DFT results

| formula | space group | case | experiment | theory | remark | result |
|---|---|---|---|---|---|---|
| C54 titanium disilicide | Fddd | biaxially strained by -1.6% in the (100) plane | unstrained TiSi2 (Fddd): plasma energy 4.2 eV (optical) | PBEsol | - | electronic DOS in a window of about ±0.2 eV centered on the Fermi energy 0.350 states/eV per atom; Drude plasma energy ħω_p averaged over directions 5.177 eV; orientation-averaged ρλ product 12.24 10⁻¹⁶ Ω m²; strain energy E_s 8.972 meV atom⁻¹; average in-plane stress (tensile positive) -6.760 GPa |
| ZrSe2 | R3m | on the lattice of MoSe2 | - | LDA | - | electronic DOS in a window of about ±0.2 eV centered on the Fermi energy 0.665 states/eV per atom; mean Fermi velocity ⟨v_F⟩ 2.907 10⁵ m/s |
| orthorhombic AsBi3Ga2In2 | Pmm2 | constrained to the In2Ga2AsSb3 lattice | - | r2SCAN | - | electronic DOS in a window of about ±0.2 eV centered on the Fermi energy 0.046 states/eV per atom |
| orthorhombic Al3Ni2 | Cmmm | - | - | TM | - | electronic DOS in a window of about ±0.2 eV centered on the Fermi energy 0.396 states/eV per atom |
| Cu3PtGa4 | P4/mmm | - | - | r2SCAN+SOC | doubtful | electronic DOS in a window of about ±0.2 eV centered on the Fermi energy 0.312 states/eV per atom |
| La2Pd3 | Immm | - | - | r2SCAN | - | electronic DOS in a window of about ±0.2 eV centered on the Fermi energy 0.669 states/eV per atom; shear modulus (VRH average) 13.71 GPa; Hill Young's modulus E_H 39.14 GPa; Poisson's ratio (Voigt–Reuss–Hill average) 0.428; polycrystalline longitudinal sound velocity 3.509 km/s; v_t (polycrystal) 1.248 km/s |
| cubic TiN (titanium nitride) | Pm-3m | - | TiN (Fm-3m): Young's modulus 440 GPa; TiN (cubic, Fm-3m): shear modulus 192 GPa | r2SCAN | - | electronic DOS in a window of about ±0.2 eV centered on the Fermi energy 0.823 states/eV per atom; shear modulus (VRH average) 88.51 GPa; Hill Young's modulus E_H 234.2 GPa; stiffness matrix element C11 400.1 GPa; stiffness matrix element C12 131.3 GPa; stiffness matrix element C44 66.52 GPa |
| trigonal As2BaCu2Sr | P-3m1 | - | - | LDA | - | electronic DOS in a window of about ±0.2 eV centered on the Fermi energy 0.169 states/eV per atom |
| trigonal Al2Ge2Y | P-3m1 | - | - | PBEsol+SOC | - | electronic DOS in a window of about ±0.2 eV centered on the Fermi energy 0.321 states/eV per atom |
| tetragonal Mo2RhTi3 | P4/mmm | - | - | LDA | - | electronic DOS in a window of about ±0.2 eV centered on the Fermi energy 0.968 states/eV per atom |
| tetragonal CuHf2Rh | P4/mmm | - | - | r2SCAN+rVV10 | - | electronic DOS in a window of about ±0.2 eV centered on the Fermi energy 0.905 states/eV per atom; mean Fermi velocity ⟨v_F⟩ 3.743 10⁵ m/s |
| tetragonal Ba2O6SnTa | P4/mmm | - | - | LDA | - | electronic DOS in a window of about ±0.2 eV centered on the Fermi energy 0.180 states/eV per atom |
| tetragonal CuY4Zr | P4/mmm | - | - | r2SCAN | - | electronic DOS in a window of about ±0.2 eV centered on the Fermi energy 1.116 states/eV per atom; Drude plasma energy ħω_p averaged over directions 2.703 eV; ab-plane unscreened plasma frequency 3.153 eV; bare c-axis plasma frequency ω_p,c 1.428 eV; orientation-averaged ρλ product 19.78 10⁻¹⁶ Ω m²; ρλ figure of merit for basal-plane transport 14.79 10⁻¹⁶ Ω m² |
| hexagonal C2PSnTa4 | P-6m2 | - | - | r2SCAN | - | electronic DOS in a window of about ±0.2 eV centered on the Fermi energy 0.374 states/eV per atom |
| hexagonal Ag6AlZn | P-6m2 | constrained to the MgAg6Al lattice | - | HISS | - | electronic DOS in a window of about ±0.2 eV centered on the Fermi energy 0.259 states/eV per atom |
| tetragonal NTa2Zr | P4/nmm | - | - | LDA | - | electronic DOS in a window of about ±0.2 eV centered on the Fermi energy 0.656 states/eV per atom |